Calculated properties

Calculations on Al_Si (site 3 of 3) in ordered Sn0.25Ge0.375Si0.375 [P3m1] (16.7% Al doping) with RPBE yield a density of states within about 0.4 eV of the Fermi level of 0.115 states/eV per atom.
With rSCAN, we obtain for h-zirconium ruthenium phosphide a density of states within about 0.4 eV of the Fermi level of 0.488 states/eV per atom.
With GGA-PBEsol, we obtain for F_i^0 in Si2CGe [P3m1] (36-site supercell) a density of states within about 0.4 eV of the Fermi level of 0.192 states/eV per atom.
With r²SCAN, we obtain for Pb_Ga in ordered GaSb0.75P0.25 [P-43m] (on 1 of 16 sublattice sites) a density of states within about 0.4 eV of the Fermi level of 0.105 states/eV per atom.
With r²SCAN, we obtain for V_C^0 (next to 3 Nb and 1 Si) in NbSiC2 [R3m] (28-site supercell) a density of states within about 0.4 eV of the Fermi level of 0.338 states/eV per atom.
Calculations on BaSr2Ca3Hg4 [Pm] with r²SCAN yield a density of states within about 0.4 eV of the Fermi level of 0.820 states/eV per atom.
With GGA-PBEsol, we obtain for Ti8Al2C3N3 [P3m1] a density of states within about 0.4 eV of the Fermi level of 0.437 states/eV per atom.
With rev-vdW-DF2, we obtain for CeMg2Si2-type BaPd2As2 a density of states within about 0.4 eV of the Fermi level of 0.558 states/eV per atom.
Calculations on W_Ti in delta-titanium dihydride [Fm-3m] (on 1 of 16 sublattice sites) with WC yield a density of states within about 0.4 eV of the Fermi level of 0.454 states/eV per atom.
Calculations on In_Pb in A15 Nb3Pb (25% In doping) with LDA (remark: doubtful) yield a density of states within about 0.4 eV of the Fermi level of 1.171 states/eV per atom.
With r²SCAN, we obtain for V_O^0 (next to 1 Ta and 1 Ti) in Sr2TiTaO6 [P4/mmm] (30-site supercell) a density of states within about 0.4 eV of the Fermi level of 0.261 states/eV per atom.
Calculations on ordered W0.25Mo0.75N [P-6m2] with vdW-DF-C09 yield a density of states within about 0.4 eV of the Fermi level of 0.424 states/eV per atom.
With GGA-PBEsol, we obtain for Ga5AlAs3Sb3 [R3] a density of states within about 0.4 eV of the Fermi level of 0.053 states/eV per atom.
With GGA-PBE, we obtain for Ge_C (next to 6 Ta) in Ta2TiC3 [C2/m] (-0.75% (11-20) biaxial strain ({110} of the parent cubic lattice), 1 out of 12 replaced) a density of states within about 0.4 eV of the Fermi level of 0.306 states/eV per atom.
With r²SCAN, we obtain for V_Ni^0 in CoNiSi4 [P4/mmm] (24-site supercell) a density of states within about 0.4 eV of the Fermi level of 0.214 states/eV per atom.
Calculations on zirconium carbosulfide MAX phase with r2SCAN+rVV10 yield a density of states within about 0.4 eV of the Fermi level of 0.221 states/eV per atom.